Computed values

[GGA-PBEsol] CSi3 (space group P2_1/m): volume = 15.0 Å³/atom
[PET-OMat-S (machine-learned potential)] NiFePdCo (space group P31m): volume = 12.2 Å³/atom
[PET-OMat-S (machine-learned potential)] Si2SnGe (space group Pmm2): volume = 24.7 Å³/atom
[PBE+D3(BJ)] CsRb5O6 (space group Imm2): volume = 23.0 Å³/atom